DFT results

| Formula | Space group | System | Method | Remark | Result |
|---|---|---|---|---|---|
| BaFePtO6 | #163 | - | MACE-MPA-0 (machine-learned potential) | - | VRH shear modulus G 30.00 GPa; VRH Young's modulus 78.99 GPa; C11 113.0 GPa; C12 46.45 GPa; C13 49.95 GPa; C33 128.2 GPa |
| In2Al5P4As3 | #160 | - | r2SCAN | - | hole effective mass (harmonic mean over directions) 0.324 m_e |
| RbAgC2 | #131 | - | r2SCAN | - | C33 13.15 GPa; C44 2.38 GPa; Poisson's ratio (Voigt–Reuss–Hill average) 0.300 |
| PtTi | #12 | - | PET-OMAD-S (machine-learned potential) | - | ΔH_f -0.8 eV per atom |
| ScHfPb | #129 | - | PBEsol | - | D(E) averaged from about 0.2 eV below to about 0.2 eV above E_F 0.642 states/eV per atom |
| RuFe3Ga4 | #123 | - | r2SCAN | doubtful: it relaxed to a cell whose proportions differ from the given one's by over 8% | magnetic moment per atom 0.8 μ_B/atom |
| TaWMo3 | #8 | under biaxial strain of -2.4% in the (001) plane | r2SCAN | - | lattice constant a 12.80 angstrom; b lattice parameter 4.386 angstrom; unit cell dimension c 2.844 angstrom; density ρ 13.71 g/cc; avg. NN distance r_NN 2.672 angstrom; shortest bond length from Ta to its first coordination sphere 2.707 angstrom |
| Ta3Bi4 | #139 | - | HSE06 | - | D(E) averaged from about 0.2 eV below to about 0.2 eV above E_F 0.598 states/eV per atom |